1. Ti2RuPt (P4/mmm): r2SCAN meta-GGA mean atomic volume 15.0 Å³/atom
2. Ti2ZnB2 (Cmmm): r2SCAN meta-GGA interband ε_2 at 3 eV 14, interband ε_2 at 5 eV 9.5
3. Y2GeO5 (P21/c): r2SCAN meta-GGA energy separation between the two highest valence bands 0.00 eV
4. C7H6ClN5Zn (P2_1/c): r²SCAN+rVV10 average volume of zinc atoms by Bader partitioning 11.9 Å³, average volume of carbon atoms by Bader partitioning 9.6 Å³, average volume of nitrogen atoms by Bader partitioning 13.4 Å³, average volume of hydrogen atoms by Bader partitioning 6.3 Å³, average volume of chlorine atoms by Bader partitioning 36.1 Å³
5. KCoCrSe3 (P2_1/m): r²SCAN shifted to the HSE06 gap refractive index at 589 nm for light polarized at 29° to a 2.53, principal refractive index at 589 nm (axis inclined 50° to c) 3.53, RI at 589 nm (along b) 3.82
6. Mg4PdGa (I422): r2SCAN meta-GGA C_abs/V of a small sphere in water (400–700 nm) 16 μm²/μm³, C_abs/V of a small sphere in water (700–1350 nm) 2.4 μm²/μm³
7. ordered LaIn0.2Ga0.8 (P4/mmm): r2SCAN meta-GGA bandwidth of hyperbolic dispersion 0.00 eV, mean imaginary part of the interband dielectric function from 800 to 2500 nm 41
8. C16H12Mn3N2O16 (P-1): r²SCAN+rVV10 nitrogen 2p occupation number per atom 3.4, DOS-weighted average of E − E_VBM over occupied N 2p states -5.54 eV, hydrogen 1s occupation number per atom 0.4, DOS-weighted average of E − E_VBM over occupied H 1s states -7.72 eV, manganese 3d occupation number per atom 5.2, DOS-weighted average of E − E_VBM over occupied Mn 3d states -1.68 eV
9. FeNi9Al2 (P4/mmm): r2SCAN meta-GGA magnetic moment at the Fe site 3.20 Bohr magnetons, magnetic moment at the Al site -0.04 Bohr magnetons
10. Y4RuIr (P2_1/c): r2SCAN meta-GGA average QTAIM charge of Y 1.44 e, average QTAIM charge of Ru -2.86 e, average QTAIM charge of Ir -2.90 e
11. AgCu2F5 (Cmcm): r2SCAN meta-GGA elastic modulus c44 5.3 GPa, elastic modulus c55 37.5 GPa, elastic modulus c66 7.4 GPa
12. PbFeO(BO3) (Pnma): r²SCAN+U shifted to the HSE06 gap photon energy hν at the 1 per micron onset of direct absorption 3.57 eV, calculated excess of the optical onset over the energy gap 0.04 eV, photon energy hν at the 10 per micron onset of direct absorption 3.68 eV, absorption coefficient at 589 nm from direct transitions 0.00 per μm, ideal solar cell efficiency for a 0.5 μm thick absorber with direct absorption only 1.0 %
13. CaCrF4 (I4/mcm): HSE06 hybrid DFT calculated energy gap 4.49 eV
14. La2Ni4Sn3Ge (P-4m2): r2SCAN meta-GGA N(E_F) 0.65 per eV per atom
15. PoO2 (Fm-3m): r²SCAN shifted to the HSE06 gap + SOC static refractive index n(0) 2.76, optical permittivity ε_opt 7.62, refractive index n (λ = 589 nm) 2.96, photon energy hν at the 1 per micron onset of direct absorption 3.71 eV, calculated excess of the optical onset over the energy gap 1.75 eV, photon energy hν at the 10 per micron onset of direct absorption 3.71 eV
16. Cs2AlPu3O12 (C2/m): r²SCAN+U average volume of cesium atoms by Bader partitioning 37.5 Å³, average volume of aluminum atoms by Bader partitioning 3.2 Å³, average volume of plutonium atoms by Bader partitioning 13.6 Å³, average volume of oxygen atoms by Bader partitioning 15.1 Å³
17. CaMgPt (P-62m): r2SCAN meta-GGA ΔE_f -0.86 eV/atom
18. Cu4VCl6F (Cm): r²SCAN+U copper 3d occupation number per atom 9.7, E_F-referenced center of mass of the occupied Cu 3d partial DOS -0.97 eV, vanadium 3d occupation number per atom 3.5, E_F-referenced center of mass of the occupied V 3d partial DOS -1.63 eV, chlorine 3p occupation number per atom 5.6, E_F-referenced center of mass of the occupied Cl 3p partial DOS -4.39 eV
19. LiNpSb2O8 (Cmmm): r2SCAN meta-GGA electron density-of-states effective mass 1.5 m0, effective conduction band density of states (300 K) 4.7e+19 cm⁻³, ΔE to next CB (same spin) 0.34 eV, spin splitting between the conduction band edges 0.37 eV, effective hole mass 4.5 m0, valence-band density-of-states effective mass 2.7 m0
20. SnTe5 (P2/m): r²SCAN+rVV10 bandwidth of hyperbolic dispersion 0.00 eV, mean imaginary part of the interband dielectric function from 800 to 2500 nm 49
21. Fe(H3PO4)2(H2PO4)2 (P-1): r²SCAN+U+rVV10 electron density-of-states effective mass 17 m0, effective conduction band density of states (300 K) 1.8e+21 cm⁻³, ΔE to next CB (same spin) 0.01 eV, spin splitting between the conduction band edges 0.35 eV, valence-band density-of-states effective mass 23 m0, effective valence band density of states (300 K) 2.7e+21 cm⁻³
22. Cu4ZnSn (F-43m): r2SCAN meta-GGA mean atomic volume 13.8 Å³/atom
23. IrI2F2 (Cmmm): r²SCAN+rVV10 mean atomic volume 20.0 Å³/atom
24. VMn2Co (P4/mmm): r2SCAN meta-GGA mean imaginary part of the interband dielectric function from 800 to 2500 nm 29